First-principles data

- InHf2N (space group No. 194): DFT-r2SCAN unit cell dimension a 3.235 Å, c-axis length 14.77 Å, calculated density 12.05 g cm⁻³, nearest-neighbor distance averaged over all atoms 2.454 Å [measured: c = 14.74 Å (Cr2AlC type)]